compound	space group	theory	magnetization M [μB per atom]
BCNiZr	P4/nmm	r2SCAN	0.00
BiXeBr3	Fd-3m	r2SCAN+rVV10	0.00